First-principles data

Compound  Symmetry  experimental value  Method  Result
Ca2SiO4  C2/c  Ca2SiO4 (α, P63/mmc): refractive index 1.724 (at 589 nm, in the basal plane)  r²SCAN shifted to the HSE06 gap  RI at 589 nm (along b) 1.69; refractive index for 589 nm light polarised at an angle of 36° to the a-axis 1.69; n(589 nm) at 11° from c 1.70
BaPuO4  Pbcm  -  r²SCAN shifted to the HSE06 gap  refractive index n along [100] at λ = 589 nm 2.20; RI at 589 nm (along b) 2.32; index of refraction along c at a wavelength of 589 nm 2.53
K2FeP2O7  P-42_1m  -  r²SCAN+U shifted to the HSE06 gap  n(E ⊥ c) at 589 nm 1.57; index of refraction along c at a wavelength of 589 nm 1.59
KPSe2S  Immm  -  r²SCAN+rVV10 shifted to the HSE06 gap  refractive index n along [100] at λ = 589 nm 2.73; RI at 589 nm (along b) 2.18; index of refraction along c at a wavelength of 589 nm 2.47